First-principles data

## coherently strained Ni on Pt(110)
rev-vdW-DF2 results
remark: the same calculation in r2SCAN+rVV10 missed its lab check on wetting; the program warned about an electronic state
adsorption energy per atom of the first monolayer, free-atom reference (positive = exothermic): 5.03 eV

## β-trisilicon tetranitride, C at an interstitial site (Cᵢ), μ_tot(q = +1) = 1 μB, μ_tot(q = 0) = 2 μB, q = +1 in a metastable atomic configuration
HSE06 results
remark: such values missed their lab check
Franck–Condon relaxation energy in charge state 0 after a vertical transition from charge state +1: 2.72 eV

## the Al adatom on Al/Rh-terminated CsCl-type RhAl(211), ideal cut
RPBE + transition-state theory with r²SCAN vibrations results
remark: the same calculation in r2SCAN missed its lab check on pure metals' adatoms; this ideal face wouldn't be stable in equilibrium
log10[D_d (cm²/s)] across [01-1] at T = 300 °C: -12.5
log10(δD_s / cm³ s⁻¹) at 100 °C across [01-1], stoichiometric crystal: -29.8
log10(δD_s / cm³ s⁻¹) at 300 °C across [01-1], stoichiometric crystal: -22.9
log10(δD_s / cm³ s⁻¹) at 400 °C across [01-1], stoichiometric crystal: -21.0

## a-InGaZnO (In:Ga:Zn = 4:2:3), Zn atom (bonded to 4 O; 3.53 Å from the defect) at an O vacancy holding two H (charge +2; as one H on metal and a hydroxyl; the missing O was bonded to 3 In and 1 Zn; nearest metals In at 2.0 Å, Zn at 2.1 Å, In at 2.3 Å, In at 2.7 Å and Ga at 3.1 Å)
HSE06 on r²SCAN geometries results
remark: such values missed their lab check; a learned potential made the glass
zinc-67 quadrupolar coupling C_Q: 16.6 MHz